| Crystal | Symmetry | Theory | Density [g/cm³] | Energy above competing phases [meV/atom] | Cohesive energy [eV/atom] | States at Fermi level [per eV per atom] |
|---|---|---|---|---|---|---|
| tetragonal In8Se (indium selenide) | I4/mmm, #139 | r²SCAN+rVV10 | 7.14 | 91 | 2.71 | 0.43 |